Rb2AgIrCl6 (I4/m) was studied in HSE06 hybrid DFT, where its lowest optical phonon at the zone centre (negative if imaginary) equals 26.65 cm⁻¹.
CrB-type MnB was studied in PET-OMat-S (machine-learned potential), where its lowest optical phonon at the zone centre (negative if imaginary) equals 247.3 cm⁻¹.
Within SevenNet-0 (machine-learned potential), TaLaMg$_2$O$_6$ (R$\bar{3}$, rhombohedral) is found to have a lowest optical phonon at the zone centre (negative if imaginary) of 89.08 cm⁻¹.
Pb$_3$O$_4$ (Pbam, orthorhombic) was studied in SevenNet-0 (machine-learned potential), where its lowest optical phonon at the zone centre (negative if imaginary) equals 32.63 cm⁻¹.
Pt2Al3 (I4/mmm) (on the lattice of Ru2Al3) was studied in r2SCAN meta-GGA, where its lowest optical phonon at the zone centre (negative if imaginary) equals 80.75 cm⁻¹.
Within PET-OMAD-S (machine-learned potential), Hf2V3Pt (R-3m) (-0.75% uniaxial strain along [0001]) is found to have a lowest optical phonon at the zone centre (negative if imaginary) of 108.3 cm⁻¹.
Zn$_2$AuRu (Fm$\bar{3}$m, cubic) was studied in PET-MAD-S 1.6 (machine-learned potential), where its lowest optical phonon at the zone centre (negative if imaginary) equals 147.1 cm⁻¹.
Within optB86b-vdW, GaPtHf (P6$_3$/mmc, hexagonal) is found to have a lowest optical phonon at the zone centre (negative if imaginary) of 52.01 cm⁻¹.
Within DFT (PBEsol), AuKCsAs (Ama2, orthorhombic) (keeping the RbKAuAs lattice) is found to have a lowest optical phonon at the zone centre (negative if imaginary) of 45.17 cm⁻¹.
Ga$_2$Zr (P6/mmm, hexagonal) (sheared by +4.5% between the [0001] and [11$\bar{2}$0] axes) was studied in DFT (PBEsol), where its lowest optical phonon at the zone centre (negative if imaginary) equals 21.12 cm⁻¹.
NiNb$_5$ (Cmmm, orthorhombic) was studied in DFT (PBEsol), where its lowest optical phonon at the zone centre (negative if imaginary) equals 99.87 cm⁻¹.
Within r2SCAN+D3(BJ), Mg2SnSiN4 (I-42m) is found to have a lowest optical phonon at the zone centre (negative if imaginary) of 211.4 cm⁻¹, a mean electronic relative permittivity of 4.908, a long-wavelength refractive index (mean over directions) of 2.215 and a birefringence (extraordinary less ordinary index) of -0.172.
SnCdPb$_2$Se$_4$ (R3m, rhombohedral) (+0.8% strain applied along the [0001] axis) was studied in MACE-MPA-0 (machine-learned potential), where its lowest optical phonon at the zone centre (negative if imaginary) equals 37.29 cm⁻¹.
Ta$_2$BaS$_6$ (P$\bar{3}$1m, trigonal) was studied in DFT (PBEsol), where its lowest optical phonon at the zone centre (negative if imaginary) equals -54.87 cm⁻¹, its mean electronic relative permittivity equals 8.911 and its long-wavelength refractive index (mean over directions) equals 2.985.
Within r2SCAN meta-GGA, ordered Cs$_{0.6}$Li$_{0.4}$Br (Imm2, orthorhombic) is found to have a lowest optical phonon at the zone centre (negative if imaginary) of 28.91 cm⁻¹, a mean electronic relative permittivity of 2.797 and a long-wavelength refractive index (mean over directions) of 1.673.
LaInSiSn (Pmmm, orthorhombic) was studied in PET-OMAD-S (machine-learned potential), where its lowest optical phonon at the zone centre (negative if imaginary) equals -91.85 cm⁻¹.